Calculations on Re incorporated on the Si sublattice in beta-silicon nitride [P63/m] (minimum-energy configuration at every charge state) with HSE06 (remark: the supercell may bias an open shell's anisotropy; not checked against measurements) yield a change in defect formation energy at -1.5% volumetric strain under hydrostatic deformation, charge state +1, Fermi level at the VBM of 168 meV, a change in defect formation energy at +1.5% volumetric strain under hydrostatic deformation, charge state +1, Fermi level at the VBM of -169 meV, a formation enthalpy change of the defect in charge state +1 with -2% equibiaxial strain in the (001) plane, Fermi energy at the valence-band edge of 227 meV, a formation enthalpy change of the defect in charge state +1 with +2% equibiaxial strain in the (001) plane, Fermi energy at the valence-band edge of -301 meV, an E_form(ε = -1%) − E_form(ε = 0), uniaxial σ ∥ [100], q = +1, E_F = E_V, lowest-energy orientation of -27 meV and an E_form(ε = +1%) − E_form(ε = 0), uniaxial σ ∥ [100], q = +1, E_F = E_V, lowest-energy orientation of -103 meV.

With HSE06, we obtain for a complex of B incorporated on the Al sublattice and an Al vacancy in aluminum nitride (minimum-energy configuration at every charge state) (remark: not checked against measurements) a change in defect formation energy at -1.5% volumetric strain under hydrostatic deformation, charge state -2, Fermi level at the VBM of -103 meV, a change in defect formation energy at +1.5% volumetric strain under hydrostatic deformation, charge state -2, Fermi level at the VBM of 82 meV, a formation enthalpy change of the defect in charge state -2 with -2% equibiaxial strain in the (001) plane, Fermi energy at the valence-band edge of 184 meV, a formation enthalpy change of the defect in charge state -2 with +2% equibiaxial strain in the (001) plane, Fermi energy at the valence-band edge of -385 meV, an E_form(ε = -1%) − E_form(ε = 0), uniaxial σ ∥ [100], q = -2, E_F = E_V, lowest-energy orientation of 30 meV and an E_form(ε = +1%) − E_form(ε = 0), uniaxial σ ∥ [100], q = -2, E_F = E_V, lowest-energy orientation of -94 meV.

With HSE06, we obtain for Mg incorporated on the Si sublattice in 3C-silicon carbide (minimum-energy configuration at every charge state) (remark: not checked against measurements) a change in defect formation energy at -1.5% volumetric strain under hydrostatic deformation, charge state -1, Fermi level at the VBM of 170 meV, a change in defect formation energy at +1.5% volumetric strain under hydrostatic deformation, charge state -1, Fermi level at the VBM of -169 meV, a ΔE_f at -2% biaxial strain in the (001) plane, lowest-energy defect orientation, q = -1, E_F = E_VBM of 170 meV, a ΔE_f at +2% biaxial strain in the (001) plane, lowest-energy defect orientation, q = -1, E_F = E_VBM of -487 meV, an E_form(ε = -1%) − E_form(ε = 0), uniaxial σ ∥ [110], q = -1, E_F = E_V, lowest-energy orientation of -18 meV and an E_form(ε = +1%) − E_form(ε = 0), uniaxial σ ∥ [110], q = -1, E_F = E_V, lowest-energy orientation of -142 meV.

With GGA-PBEsol, we obtain for a Li substitutional in alpha-tantalum (remark: this method missed its lab check) a change in defect formation energy at -1.5% volumetric strain under hydrostatic deformation of -64 meV, a change in defect formation energy at +1.5% volumetric strain under hydrostatic deformation of 50 meV, a formation energy relative to the unstrained crystal at -2% biaxial strain in the (110) plane of -128 meV, a formation energy relative to the unstrained crystal at +2% biaxial strain in the (110) plane of 21 meV, a change in defect formation energy at -1% strain under uniaxial stress along [100] of -15 meV and a change in defect formation energy at +1% strain under uniaxial stress along [100] of 5 meV.

With HSE06, we obtain for a complex of C incorporated on the O sublattice and N incorporated on the O sublattice in monoclinic zirconium dioxide (minimum-energy configuration at every charge state) (remark: the supercell may bias an open shell's anisotropy; not checked against measurements) a change in defect formation energy at -1.5% volumetric strain under hydrostatic deformation, charge state +2, Fermi level at the VBM of 34 meV, a change in defect formation energy at +1.5% volumetric strain under hydrostatic deformation, charge state +2, Fermi level at the VBM of -77 meV, a formation enthalpy change of the defect in charge state +2 with -2% equibiaxial strain in the (001) plane, Fermi energy at the valence-band edge of 11 meV, a formation enthalpy change of the defect in charge state +2 with +2% equibiaxial strain in the (001) plane, Fermi energy at the valence-band edge of -118 meV, a strain-induced shift in formation energy for charge state q = +2 with E_F at the valence band maximum, uniaxial stress along [100], ε = -1% of -8 meV and a strain-induced shift in formation energy for charge state q = +2 with E_F at the valence band maximum, uniaxial stress along [100], ε = +1% of -6 meV.

Calculations on a complex of the H interstitial and the H interstitial in cuprite copper(I) oxide (minimum-energy configuration at every charge state) with HSE06 (remark: the supercell may bias an open shell's anisotropy; not checked against measurements) yield a change in defect formation energy at -1.5% volumetric strain under hydrostatic deformation, charge state +1, Fermi level at the VBM of 172 meV, a change in defect formation energy at +1.5% volumetric strain under hydrostatic deformation, charge state +1, Fermi level at the VBM of -182 meV, a ΔE_f at -2% biaxial strain in the (001) plane, lowest-energy defect orientation, q = +1, E_F = E_VBM of 70 meV, a ΔE_f at +2% biaxial strain in the (001) plane, lowest-energy defect orientation, q = +1, E_F = E_VBM of 2 meV, an E_form(ε = -1%) − E_form(ε = 0), uniaxial σ ∥ [110], q = +1, E_F = E_V, lowest-energy orientation of 14 meV and an E_form(ε = +1%) − E_form(ε = 0), uniaxial σ ∥ [110], q = +1, E_F = E_V, lowest-energy orientation of -10 meV.

Calculations on Rh incorporated on the Hf sublattice in monoclinic hafnia (minimum-energy configuration at every charge state) with HSE06 (remark: the supercell may bias an open shell's anisotropy; not checked against measurements) yield a formation energy relative to the unstrained crystal at -1.5% hydrostatic volume strain, defect charge 0 of -44 meV, a formation energy relative to the unstrained crystal at +1.5% hydrostatic volume strain, defect charge 0 of 41 meV, a ΔE_form (-2% biaxial strain, (001) plane, q = 0) of -281 meV, a ΔE_form (+2% biaxial strain, (001) plane, q = 0) of 182 meV, a strain-induced shift in formation energy for charge state q = 0, uniaxial stress along [100], ε = -1% of -6 meV and a strain-induced shift in formation energy for charge state q = 0, uniaxial stress along [100], ε = +1% of 9 meV.

With GGA-PBEsol, we obtain for Zn on Ta's site in θ-TaN [P-6m2] (remark: not checked against measurements) a change in defect formation energy at -1.5% volumetric strain under hydrostatic deformation of -20 meV, a change in defect formation energy at +1.5% volumetric strain under hydrostatic deformation of 9 meV, a formation energy relative to the unstrained crystal at -2% biaxial strain in the (001) plane of 32 meV, a formation energy relative to the unstrained crystal at +2% biaxial strain in the (001) plane of -149 meV, a change in defect formation energy at -1% strain under uniaxial stress along [100] of 19 meV and a change in defect formation energy at +1% strain under uniaxial stress along [100] of -14 meV.

Calculations on a complex of a B substitutional and the H interstitial in diamond (carbon) (minimum-energy configuration at every charge state) with HSE06 (remark: the pair may not be bound) yield a change in defect formation energy at -1.5% volumetric strain under hydrostatic deformation, charge state -1, Fermi level at the VBM of 294 meV, a change in defect formation energy at +1.5% volumetric strain under hydrostatic deformation, charge state -1, Fermi level at the VBM of -290 meV, a ΔE_f at -2% biaxial strain in the (001) plane, lowest-energy defect orientation, q = -1, E_F = E_VBM of 486 meV, a ΔE_f at +2% biaxial strain in the (001) plane, lowest-energy defect orientation, q = -1, E_F = E_VBM of -965 meV, an E_form(ε = -1%) − E_form(ε = 0), uniaxial σ ∥ [110], q = -1, E_F = E_V, lowest-energy orientation of 12 meV and an E_form(ε = +1%) − E_form(ε = 0), uniaxial σ ∥ [110], q = -1, E_F = E_V, lowest-energy orientation of -348 meV.

Calculations on a complex of Ga incorporated on the Hf sublattice and an O vacancy in monoclinic HZO [Pc] (ordered alloy, lowest-energy configuration for each charge state) with HSE06 (remark: not checked against measurements) yield a change in defect formation energy at -1.5% volumetric strain under hydrostatic deformation, charge state -1, Fermi level at the VBM of 13 meV, a change in defect formation energy at +1.5% volumetric strain under hydrostatic deformation, charge state -1, Fermi level at the VBM of -42 meV, a formation enthalpy change of the defect in charge state -1 with -2% equibiaxial strain in the (001) plane, Fermi energy at the valence-band edge of -165 meV, a formation enthalpy change of the defect in charge state -1 with +2% equibiaxial strain in the (001) plane, Fermi energy at the valence-band edge of -40 meV, a strain-induced shift in formation energy for charge state q = -1 with E_F at the valence band maximum, uniaxial stress along [100], ε = -1% of -17 meV and a strain-induced shift in formation energy for charge state q = -1 with E_F at the valence band maximum, uniaxial stress along [100], ε = +1% of -2 meV.

Calculations on a vacancy of Si next to interstitial Cl in diamond cubic Si [Fd-3m] (in its lowest form at each charge) with HSE06 (remark: the spin is unsure) yield a formation energy relative to the unstrained crystal at -1.5% hydrostatic volume strain, defect charge 0 of 109 meV, a formation energy relative to the unstrained crystal at +1.5% hydrostatic volume strain, defect charge 0 of -115 meV, a change in defect formation energy at +2% biaxial strain in the (001) plane, most favorable orientation, charge state 0 of -242 meV, a change in defect formation energy at -1% strain under uniaxial stress along [110] for charge state 0, most favorable orientation of 17 meV and a change in defect formation energy at +1% strain under uniaxial stress along [110] for charge state 0, most favorable orientation of -67 meV.

Calculations on Ir incorporated on the Si sublattice in α-quartz silica (minimum-energy configuration at every charge state) with HSE06 (remark: the supercell may bias an open shell's anisotropy; not checked against measurements) yield a formation energy relative to the unstrained crystal at -1.5% hydrostatic volume strain, defect charge 0 of 103 meV, a formation energy relative to the unstrained crystal at +1.5% hydrostatic volume strain, defect charge 0 of -90 meV, a ΔE_form (-2% biaxial strain, (001) plane, q = 0) of 177 meV, a ΔE_form (+2% biaxial strain, (001) plane, q = 0) of -102 meV, a change in defect formation energy at -1% strain under uniaxial stress along [100] for charge state 0, most favorable orientation of -8 meV and a change in defect formation energy at +1% strain under uniaxial stress along [100] for charge state 0, most favorable orientation of -63 meV.